Calculated properties

Task: estimate the r2SCAN+rVV10 result for the TeO3(0001) (R-3c)/MgTiO3(0001) (R-3) interface.
Answer: interfacial work of separation 2.48 J/m², minimum distance across the interface d_min 1.89 Å and interfacial dipole shift 2.66 eV

Task: estimate the r2SCAN+rVV10 result for R-3c Cr2O3(01-12) on P3121 AlPO4(10-10), fit 2.
Answer: interfacial work of separation 1.12 J/m², minimum distance across the interface d_min 1.82 Å and interfacial dipole shift -1.71 eV

Q: What does r2SCAN+rVV10 give for Pmmn RuB2(100) on P63/mmc Tb(0001)?
A: The interfacial work of separation is 4.02 J/m², the minimum distance across the interface d_min is 2.56 Å and the ΔΦ (RuB2 relative to Tb) is 1.77 eV.

Task: estimate the r2SCAN+rVV10 result for P-3m1 TiSe2(0001) on I222 Ag2BaSnSe4(001) (remark: this method failed a lab check: work of separation).
Answer: interfacial work of separation 0.254 J/m²

Task: estimate the r2SCAN+rVV10 result for P42/mnm MgF2(100) on P-4m2 Si3Ge(112) [diamond structure (110)].
Answer: interfacial work of separation 0.637 J/m², minimum distance across the interface d_min 1.73 Å and interfacial dipole shift -0.812 eV

Q: What does r2SCAN+rVV10 give for the CrSb(0001) (P63/mmc)/Cu(110) (Fm-3m) interface?
A: The interfacial work of separation is 3.01 J/m², the minimum distance across the interface d_min is 2.46 Å and the ΔΦ (CrSb relative to Cu) is -0.996 eV.

Q: What does r2SCAN+rVV10 give for the AgAlTe2(110) (I-42d)/SrAgP(10-14) (P63/mmc) interface, lattice match 2?
A: The interfacial work of separation is 1.18 J/m², the minimum distance across the interface d_min is 2.31 Å and the interfacial dipole shift is 1.63 eV.

Task: estimate the r2SCAN+rVV10 result for the Nb4AlC3(0001) (P63/mmc)/RuGa2(001) (Fddd) interface (remark: this method failed a lab check: work of separation).
Answer: interfacial work of separation 4.38 J/m²

Task: estimate the r2SCAN+rVV10 result for Fm-3m K2PtCl6(111) on P63/mmc MoSe2(0001).
Answer: interfacial work of separation 0.297 J/m², minimum distance across the interface d_min 3.66 Å and interfacial dipole shift -0.0629 eV

Task: estimate the r2SCAN+rVV10 result for Fm-3m Al(111) on Fd-3m NdMg2(111).
Answer: interfacial work of separation 2.05 J/m², minimum distance across the interface d_min 2.80 Å and ΔΦ (Al relative to NdMg2) 0.831 eV

Q: What does r2SCAN+rVV10 give for the Cu3Al(100) (Pmmn)/ZnSb2O6(101) (P42/mnm) interface (remark: this method failed a lab check: work of separation)?
A: The interfacial work of separation is 2.05 J/m².

Task: estimate the r2SCAN+rVV10 result for the AlSb(100) (F-43m)/P(010) (Cmce) interface.
Answer: interfacial work of separation 0.394 J/m², minimum distance across the interface d_min 2.62 Å and interfacial dipole shift 0.629 eV

Task: estimate the r2SCAN+rVV10 result for P63/mmc Zr2InN(0001) on Fm-3m HfN(100).
Answer: interfacial work of separation 2.69 J/m², minimum distance across the interface d_min 2.77 Å and ΔΦ (Zr2InN relative to HfN) 2.41 eV

Task: estimate the r2SCAN+rVV10 result for the RuAl(110) (Pm-3m)/Sr2GeSe4(100) (Ama2) interface, lattice match 2 (remark: this method failed a lab check: work of separation).
Answer: interfacial work of separation 1.52 J/m²

Q: What does r2SCAN+rVV10 give for Ta(110) on Y2O3(110) (bixbyite structure) (remark: this method failed a lab check: a work of adhesion's change between two substrates)?
A: The interfacial work of separation is 1.80 J/m², the W_adh (upper limit 2 × metal surface energy) is 1.80 J/m² and the contact angle θ is 112 °.

Task: estimate the r2SCAN+rVV10 result for the Pr2O3(0001) (P-3m1)/AgBr(111) (Fm-3m) interface.
Answer: interfacial work of separation 1.01 J/m², minimum distance across the interface d_min 2.06 Å and interfacial dipole shift -1.76 eV

Q: What does r2SCAN+rVV10 give for the PtGe2(110) (Pnnm)/Ag2SO4(011) (Fddd) interface (remark: this method failed a lab check: work of separation)?
A: The interfacial work of separation is 1.05 J/m².

Q: What does r2SCAN+rVV10 give for the MoO2(100) (P21/c)/YSi(010) (Cmcm) interface, lattice match 3?
A: The interfacial work of separation is 2.42 J/m², the minimum distance across the interface d_min is 1.85 Å and the ΔΦ (MoO2 relative to YSi) is 1.96 eV.

Task: estimate the r2SCAN+rVV10 result for the BeS(110) (F-43m)/Na3As(10-10) (P63/mmc) interface, lattice match 2.
Answer: interfacial work of separation 0.383 J/m², minimum distance across the interface d_min 2.42 Å and interfacial dipole shift 1.67 eV

Task: estimate the r2SCAN+rVV10 result for the ScAlN2(010) (Pmc21) [wurtzite (10-10)]/In4Se3(010) (Pnnm) interface, lattice match 2.
Answer: interfacial work of separation 0.737 J/m², minimum distance across the interface d_min 2.17 Å and interfacial dipole shift -1.58 eV

Task: estimate the r2SCAN+rVV10 result for the CaF2(111) (Fm-3m)/AlP(111)B (F-43m) interface, lattice match 3.
Answer: interfacial work of separation 0.875 J/m², minimum distance across the interface d_min 1.73 Å and interfacial dipole shift -0.587 eV

Task: estimate the r2SCAN+rVV10 result for Fm-3m GeTe(111) on R3m MoS2(0001).
Answer: interfacial work of separation 0.323 J/m², minimum distance across the interface d_min 2.94 Å and interfacial dipole shift -0.200 eV

Q: What does r2SCAN+rVV10 give for the Na(100) (Im-3m)/Ni5Ge3(100) (C2) interface?
A: The interfacial work of separation is 1.55 J/m², the minimum distance across the interface d_min is 2.79 Å and the ΔΦ (Na relative to Ni5Ge3) is -2.15 eV.

Q: What does r2SCAN+rVV10 give for R-3m Bi2Te2S(0001) on P63/mmc BN(0001)?
A: The interfacial work of separation is 0.277 J/m², the minimum distance across the interface d_min is 3.79 Å and the interfacial dipole shift is 0.231 eV.

Task: estimate the r2SCAN+rVV10 result for Sb(0001)/rock salt-structured SrO(001) (remark: this method failed a lab check: a work of adhesion's change between two substrates).
Answer: interfacial work of separation 0.360 J/m², W_adh (upper limit 2 × metal surface energy) 0.357 J/m² and contact angle θ 79.1 °

Task: estimate the r2SCAN+rVV10 result for I41/amd TaBO4(110) on I-42d AgGaSe2(110).
Answer: interfacial work of separation 0.579 J/m², minimum distance across the interface d_min 1.88 Å and interfacial dipole shift 0.497 eV

Q: What does r2SCAN+rVV10 give for the ZrSi2(010) (Cmcm)/MoB(001) (I41/amd) interface, lattice match 2?
A: The interfacial work of separation is 3.69 J/m², the minimum distance across the interface d_min is 2.03 Å and the ΔΦ (ZrSi2 relative to MoB) is 0.772 eV.

Task: estimate the r2SCAN+rVV10 result for the YB12(100) (Fm-3m)/ZnGa2Se4(100) (I-4) interface (remark: this method failed a lab check: work of separation).
Answer: interfacial work of separation 1.14 J/m²

Q: What does r2SCAN+rVV10 give for Immm Na2PtO2(001) on F-43m ZnSe(110)?
A: The interfacial work of separation is 0.310 J/m², the minimum distance across the interface d_min is 3.12 Å and the interfacial dipole shift is -0.686 eV.

Q: What does r2SCAN+rVV10 give for the ZnP2(001) (P43212)/Si(100) (Fd-3m) interface, lattice match 3?
A: The interfacial work of separation is 1.13 J/m², the minimum distance across the interface d_min is 2.28 Å and the interfacial dipole shift is -0.743 eV.

Task: estimate the r2SCAN+rVV10 result for the TiW(100) (Fd-3m) [bcc (100)]/KAlF4(001) (P4/mbm) interface (remark: this method failed a lab check: work of separation).
Answer: interfacial work of separation 0.157 J/m²

Q: What does r2SCAN+rVV10 give for the AgBr(100) (Fm-3m)/BaMg2Bi2(0001) (P-3m1) interface?
A: The interfacial work of separation is 0.876 J/m², the minimum distance across the interface d_min is 2.60 Å and the interfacial dipole shift is 1.14 eV.